Simulation summary

iron aluminum boride (Fe4Al3B2) [No. 123], neutral vacant boron site, under boron-rich conditions; r²SCAN; defect formation energy 1.89 eV
magnesium ruthenium oxide (MgRu2O6) [No. 136], neutral vacant oxygen site, O-rich chemical potentials, position 8j, (x, y, z) = (0.3, 0.3, 0.33); r²SCAN; defect formation energy 2.96 eV
palladium selenide (Pd7Se2) [No. 14], neutral vacant selenium site, under selenium-rich conditions; r²SCAN; defect formation energy 1.89 eV
K3Lu(PO4)2 [No. 147], neutral vacant phosphorus site, under phosphorus-rich conditions; r²SCAN; defect formation energy 12.67 eV
BaSi7N10 [Pc], neutral Si vacancy, site 2a at 0.42 0.03 0.34, Si-rich; r²SCAN; defect formation energy 9.76 eV
BiCuOTe [No. 129], neutral vacant bismuth site, under bismuth-rich conditions; r²SCAN; defect formation energy -0.24 eV
BaZrSi3O9 [No. 188], neutral vacant silicon site, under silicon-rich conditions; r²SCAN; defect formation energy 13.27 eV
Sr5Bi2O2 [P4/mmm], neutral Sr vacancy, site 4i at 0 0.5 0.28, Sr-rich; r2SCAN+rVV10; defect formation energy 3.52 eV
erbium rhodium boride (ErRh3B) [No. 221], neutral vacant erbium site, under erbium-rich conditions; r²SCAN; defect formation energy 6.63 eV
magnesium cadmium telluride (MgCdTe2) [No. 160], neutral vacant cadmium site, under cadmium-rich conditions; r2SCAN+rVV10; defect formation energy 3.19 eV
CaInIrO6 [P-31c], neutral O vacancy, O-rich; r²SCAN; defect formation energy 0.89 eV
Ba4La2RuSbO12 [No. 12], neutral vacant lanthanum site, under lanthanum-rich conditions; r²SCAN; defect formation energy 10.96 eV
lanthanum copper selenide (LaCuSe2) [No. 14], neutral vacant copper site, under copper-rich conditions; r²SCAN; defect formation energy 0.26 eV
barium nickel ruthenium oxide (Ba3NiRu2O9) [No. 194], neutral vacant nickel site, under nickel-rich conditions; r2SCAN+U; defect formation energy 3.48 eV
gallium niobium oxide (GaNbO4) [No. 12], neutral vacant niobium site, under niobium-rich conditions; r²SCAN; defect formation energy 14.20 eV
intermetallic LaIn2 [No. 74], neutral vacant lanthanum site, under lanthanum-rich conditions; r²SCAN; defect formation energy 2.71 eV
La2Rh3Si5 [Ibam], neutral Rh vacancy, site 8j at 0.11 0.64 0, Rh-rich; r²SCAN; defect formation energy 2.76 eV
Sb8Se3S9 [No. 2], neutral vacant antimony site, under Sb-rich conditions, 2i site with fractional coordinates 0.11, 0.33, 0.97; r2SCAN+rVV10; defect formation energy 2.22 eV
intermetallic Sm4Mg3Co2 [No. 10], neutral vacant magnesium site, Mg-rich growth, Wyckoff site 1b at x = 0, y = 0.5, z = 0; r²SCAN; defect formation energy 1.19 eV
tantalum zinc nitride (Ta3Zn3N) [No. 227], neutral vacant tantalum site, under tantalum-rich conditions; r²SCAN; defect formation energy 2.39 eV
calcium lutetium oxide (CaLu2O4) [No. 62], neutral vacant oxygen site, O-rich growth conditions, 4c site at fractional coordinates (0.37, 0.25, 0.52); r²SCAN; defect formation energy 7.01 eV
Ag2PdCr2S6 [C2/m], neutral S vacancy, site 8j at 0.14 0.17 0.32, S-rich; r²SCAN; defect formation energy 1.69 eV
scheelite-type HfGeO4, neutral vacant germanium site, under germanium-rich conditions; r²SCAN; defect formation energy 10.56 eV
Ti3Cu3O [Fd-3m], neutral Ti vacancy, Ti-rich; r²SCAN; defect formation energy 2.00 eV
barium platinum germanide (BaPt4Ge12) [No. 204], neutral vacant platinum site, under platinum-rich conditions; r²SCAN (remark: ends as Ge on Pt's site beside a vacancy of Ge); defect formation energy 2.30 eV
perovskite InCrO3, neutral vacant oxygen site, O-rich growth conditions, 4c site at fractional coordinates (0.44, 0.25, 0.63); r2SCAN+U; defect formation energy 4.88 eV
stannite CuZn2InSe4, neutral vacant copper site, under copper-rich conditions; r²SCAN; defect formation energy 0.54 eV
LaB2C2 [No. 127], neutral vacant lanthanum site, under lanthanum-rich conditions; r²SCAN; defect formation energy 3.47 eV
silver titanium oxide (Ag2Ti4O9) [No. 12], neutral vacant oxygen site, under O-rich conditions, 4i site with fractional coordinates 0.48, 0, 0.14; r²SCAN; defect formation energy 3.63 eV
Y2Ir3Ge5 [Ibam], neutral Ir vacancy, site 4a at 0 0 0.25, Ir-rich; r²SCAN; defect formation energy 1.29 eV
yttrium magnesium germanide (Y2MgGe2) [No. 127], neutral vacant germanium site, under germanium-rich conditions; r²SCAN; defect formation energy 2.56 eV
CdCN2 [R-3m], neutral Cd vacancy, Cd-rich; r²SCAN; defect formation energy 3.67 eV